Calculated properties

According to r2SCAN, ZnCdTe2 [P-4m2] (+3% uniaxial strain along [110], other dimensions held) has a mean NN distance of 2.753 Å, a min. Cd–1NN distance of 2.843 Å and a distance from Cd to its farthest first-shell neighbor of 2.848 Å.